First-principles data

Formula & Case & Functional & Remark & Result \\
\hline
bare C54-TiSi2(001) & surface Ti atom (bonded to 6 Si, and to O and N of the adsorbate; 0.1 Å above the adsorbate-free surface's top heavy atom) beside intact adsorbed NO, coverage 0.64 per nm² & PBEsol ΔSCF on r²SCAN+rVV10 geometries & its lab check passed, but had no case like this; the thin slab distorts; the surface is metastable, as it has a lower form; its calibration, in a metal, may not carry over; at best metastable, as a reacted form is lower & Ti 2p3/2 core-electron binding energy (CEBE) from E_F on a scale anchored to one measured line 454.14 eV \\
TiN(001)/monoclinic HfO2(010)/TiN(001) capacitor with excess oxygen (3.7 atoms/nm²) & Ti atom (bonded to 1 O at 1.92 Å, 4 N at 1.94 to 2.13 Å and 1 F at 2.33 Å; bonded to the added F; in the electrode's outer plane) at F on N's site (in the electrode's outer plane) in a stack & PBEsol ΔSCF on r²SCAN geometries & atoms' shifts narrowly missed their lab check; one small model of the interface & BE(Ti 2p3/2) from the Fermi level after calibration against a single measured line 455.91 eV; Ti 2p CLS vs. the average BE in the defect-free electrode interior 0.48 eV; initial-state part of ΔE_B(Ti 2p) w.r.t. the mean E_B of interior electrode sites with the defect absent 0.41 eV; ΔE_B(Ti 2p), final-state component, with zero at the mean line inside the electrode of the defect-free stack 0.07 eV \\
bare, unpassivated (100) TiN & surface Ti atom (bonded to 5 N, and to C of the adsorbate; 0.1 Å below the adsorbate-free surface's top heavy atom; one of 2 alike) beside the adsorbed product of the step RuCp2 → Ru(C5H5)* + C5H5*, 0.86 nm⁻² coverage & PBEsol ΔSCF on r²SCAN+rVV10 geometries & its lab check passed, but had no case like this; its calibration, in a metal, may not carry over; the product may have lower forms & Ti 2p3/2 core-electron binding energy (CEBE) from E_F on a scale anchored to one measured line 454.90 eV \\
hydroxylated anatase TiO2(001) surface (4.7 terminal OH/nm²) & surface Ti atom (bonded to 4 O, and to N of the adsorbate; 1.5 Å below the adsorbate-free surface's top heavy atom) beside the adsorbed product of the step OH* + aniline → NHPh* + H2O, 0.78 nm⁻² coverage & r²SCAN ΔSCF on r²SCAN+rVV10 geometries & the real surface's full reconstruction is left out; its calibration, in a metal, may not carry over; the product may have lower forms; less sure for a transition metal in a compound & Ti 2p3/2 core-level binding energy (CLBE, from the surface's pre-adsorption vacuum level, aligned to one measured peak) 462.37 eV \\